First-principles data

r²SCAN run on Al2CuO4 (Fd-3m, cubic) finished: D_calc = 4.57 g/cm³, decomposition energy (negative if stable) = 73 meV per atom, cohesive energy (E_coh) = 5.72 eV atom⁻¹; vs experiment: density 4.6 g/cm³ (spinel, X-ray density)
HSE run on Sr2PtO2H2S2 (P21/c, monoclinic) finished: calculated minimum direct band gap = 3.09 eV
r²SCAN+rVV10 run on Ir2Ba3O9 (R-3c, rhombohedral) finished: D_calc = 7.81 g/cm³, decomposition energy (negative if stable) = -32 meV per atom, cohesive energy (E_coh) = 5.36 eV atom⁻¹
r²SCAN run on TaNaSe2 (10-11) surface (P63/mmc, hexagonal) (remark: perhaps lowered by a distortion) finished: E_surf = 0.62 J/m2
HSE run on Sn2Cs4Te7 (C2, monoclinic) finished: calculated VBM–CBM gap = 1.75 eV
r²SCAN+rVV10 run on TlPaO3 (Pm-3m) finished: net magnetization = 0.00 Bohr magnetons per atom
r²SCAN run on Sc4TiTaC5 (Cm), (10-1) surface finished: E_surf = 1.64 J/m2
r²SCAN+U+rVV10 run on W3Sb2O12 (0001) surface (R32, rhombohedral) finished: E_surf = 0.25 J/m2
r²SCAN run on Ni12In2AlTe2 (I4mm) finished: D_calc = 8.78 g/cm³, decomposition energy (negative if stable) = 56 meV per atom, cohesive energy (E_coh) = 4.21 eV atom⁻¹, Fermi-level density of states = 0.56 per eV per atom
r²SCAN run on SnW13V3Sb (I4mm, tetragonal) finished: shear elastic modulus = 107 GPa, E-modulus = 271 GPa
r²SCAN+rVV10 run on Sr2Bi2O4Se (I4/mmm), (001) surface finished: E_surf = 0.22 J/m2
r²SCAN run on half-Heusler RhHfSb (1 1 0) surface (F-43m, cubic) finished: ionization potential (IP) = 4.08 eV
r²SCAN run on V6GeSi (2 0 1) surface (Pm-3, cubic) finished: E_surf = 2.42 J/m2
HSE run on ZnAgSeBr (Pca21, orthorhombic) finished: calculated VBM–CBM gap = 2.43 eV
GGA-PBEsol run on Ga3InZrHf9C6Sb (P3m1, trigonal) finished: average volume per atom = 16.0 A^3/atom
RPBE run on Hf2Co3Ga (P63/mmc), (10-12) surface (remark: on (10−12), next to Co and Hf) finished: RPBE energy barrier for dissociative chemisorption of N2(g) = 0.26 eV, dissociation barrier of adsorbed N2 (RPBE) = 1.04 eV, DFT-RPBE transition state energy for dissociative chemisorption of N2 = 0.26 eV
RPA, on RPBE's structures run on Bi3Pt4Sb5 (10-11) surface (R3, rhombohedral), sites: 2 finished: adsorption energy of CO in the random phase approximation = -0.54 eV
RPBE run on Cu6As (0001) surface (P63/m, hexagonal) finished: RPBE ΔE_ads(*H) = -0.16 eV, CH3 adsorption energy (RPBE) = 1.05 eV, ΔE(*H) − ΔE(*CH3) (GGA-RPBE) = -1.21 eV
r²SCAN+rVV10 run on BiIn3 (I-42d, tetragonal) finished: enthalpy of formation = 0.02 eV atom⁻¹
r²SCAN run on Pt2IrMo (C2/m, monoclinic) finished: enthalpy of formation = -0.26 eV atom⁻¹
r²SCAN run on GaTi4C3 (P63/mmc, hexagonal) finished: D_calc = 5.18 g/cm³, decomposition energy (negative if stable) = -3 meV per atom, cohesive energy (E_coh) = 6.49 eV atom⁻¹, Fermi-level density of states = 0.22 per eV per atom
r²SCAN+U+rVV10 run on Cu4O4N (P-1, triclinic) finished: shear elastic modulus = 22 GPa, E-modulus = 59 GPa
r²SCAN+rVV10 run on AlAsSe (Pm, monoclinic) finished: calculated VBM–CBM gap = 1.19 eV
HSE run on Ca3Al2As4 (C2/c) finished: calculated minimum direct band gap = 1.69 eV, calculated band gap with SOC = 1.67 eV